Calculated properties

compound, space group, system, functional, remark, electron effective mass [electron masses]
C20H8N2S4, "P21, No. 4", at a pressure of 3 GPa, HSE06+D3(BJ), doubtful, 5.80
Ba2Sc2O5, P4/mmm, -, PBEsol, -, 0.70